Calculated properties

Within r²SCAN+rVV10, the (0001) surface plane of NiBaPoO6 in P312 (NSP calculation) is found to have a surface energy of 0.99 J/m².